DFT results

1. SrAuBi (space group P63mc), (11-20) surface, 7.2 Å film: HSEsol+SOC (remark: doubtful: the k-points may have missed a band edge, or a crossing of bands) calculated energy gap 0.38 eV
2. MgPt5Ag2 (space group I4/mmm, no. 139), (1 0 0) surface plane, 3.9 Å thick: HSE06 calculated energy gap 0.00 eV
3. Cs2PdHgCl6 (space group I4/mmm, no. 139): r²SCAN calculated energy gap 1.32 eV
4. Ba4Sr4Ca5 (space group I4/m, no. 87), (1 0 1) surface plane, 11.0 Å thick: HSE06 calculated energy gap 0.00 eV
5. CdHg2SeTe2 (space group Imm2, no. 44): vdW-DF3-opt1 calculated energy gap 0.00 eV
6. CaTlSbCl6 (space group P312, no. 149), (11-20) surface plane, 7.0 Å thick: HSE06 calculated energy gap 4.27 eV
7. Ba6CaMg (space group I4/mmm), (100) surface, 15.9 Å film: HSE06 calculated energy gap 0.00 eV
8. InSbSe2 (space group R-3m, no. 166), (10-10) surface plane, 9.6 Å thick: PBEsol calculated energy gap 0.17 eV
9. Ba2TlPCl2 (space group P-6m2, no. 187): GLLB-SC calculated energy gap 2.00 eV
10. Zr2GaN (space group R3m, no. 160), (11-20) surface plane, 8.1 Å thick: HSE06 calculated energy gap 0.00 eV
11. ZrMo3C2N2 (space group C2/m, no. 12): r2SCAN+SOC calculated energy gap 0.00 eV
12. Ca2Ta2O7 (space group C2/m, no. 12), (1 1 0) surface plane, 16.3 Å thick: PBEsol calculated energy gap 4.04 eV
13. Co2Ni2Cu3 (space group C2/m, no. 12): r²SCAN calculated energy gap 0.00 eV
14. AgHg2GaSeS3 (space group Cm, no. 8): HSE06 calculated energy gap 1.05 eV
15. SrCaPtAu, film with its surfaces parallel to the (110) planes, thickness ~8 Å, Pd replacing the outermost Au atoms: r²SCAN calculated energy gap 0.00 eV
16. Ag7AuAl2Sb (space group Cm): r2SCAN+rVV10 calculated energy gap 0.00 eV
17. Ge2Si (space group P2/m, no. 10), (0 0 1) surface plane, 9.7 Å layer with hydrogen surface passivation: HSE06 calculated energy gap 1.60 eV
18. BaMgAu2Zn (space group I-4m2, no. 119), (1 0 0) surface plane, 4.3 Å thick: HSE06 calculated energy gap 0.00 eV
19. Pd4Ag (space group Immm, no. 71), (0 0 1) surface plane, 6.9 Å thick: HISS calculated energy gap 0.00 eV
20. InAlSe3 (space group Cmc21): MN12-SX calculated energy gap 1.62 eV
21. CoPt3Se8 (space group R-3m, no. 166), nanosheet, thickness of 2 layers: HISS calculated energy gap 0.00 eV
22. ordered In0.5Ga0.5P (space group Cmmm, no. 65): HSE06 calculated energy gap 1.88 eV; vs measured: In0.5Ga0.5P (phase not stated): band gap 1.8 eV
23. Zr4InGeN2 (space group P-6m2, no. 187), (11-20) surface plane, 4.9 Å thick: r²SCAN calculated energy gap 0.00 eV
24. Pt3Ge2Si2 (space group C2/m), (001) surface, 5.0 Å film: HSE06 calculated energy gap 0.00 eV